Computed values

optB88-vdW//rev-vdW-DF2 run on reaction HCOOH* → HCO* + OH* on Ru(0001) precovered with 1.3 cod per nm², 1.59 nm² cell, cod: 1,5-cyclooctadiene (remark: the same calculation in rev-vdW-DF2 missed its lab check on clean surfaces' barriers; the clean surface's cell may differ in width) finished: transition-state destabilisation relative to the clean surface, both energies referenced to the gas (positive = less stable) = 0.05 eV